Computed values

crystal  space group  method  bulk elastic modulus [GPa]
TaSb  P213, No. 198  DFT-r2SCAN  155
MoNbCN  P4/mmm, No. 123  PET-OMat-S (machine-learned potential)  297